First-principles data

Crystal & Case & Functional & Remark & Vertical trap level above E$_{V}$ of Al$_{0.25}$Ga$_{0.75}$N, charge state 0 → -1 [eV] & E$_{rel}$ (q: 0 → -1, after the vertical transition) [eV] & Vertical trap level above E$_{V}$ of Al$_{0.25}$Ga$_{0.75}$N, charge state -1 → 0 [eV] & E$_{rel}$ (q: -1 → 0, after the vertical transition) [eV] & ΔQ = (Σ m$_{i}$ ΔR_i²)^½ between charge states 0 and -1 [amu^½ Å] \\
\hline
N_O near the interface of the SiO$_{2}$-capped polar faces of Al$_{0.25}$Ga$_{0.75}$N & 5.5 Å deep in a-SiO$_{2}$ on N-face Al$_{0.25}$Ga$_{0.75}$N (000-1), interface 2, 2 Si neighbours & HSE06 hybrid DFT & one site in one model; its depth differs with its charge; this method missed its lab check; includes rebonding & 4.23 & 1.50 & 0.54 & 2.19 & 12.4 \\
an N vacancy near the interface of Si3N4 on the polar faces of Al0.25Ga0.75N & 5.9 Å into the Al0.25Ga0.75N from interface 2, the N face, (000-1), of Al0.25Ga0.75N against Si3N4, at a site bonded to 2 Al + 2 Ga & HSE06 hybrid DFT & one site in one model; this method missed its lab check; includes rebonding & 4.30 & 0.72 & 1.34 & 2.24 & 9.2 \\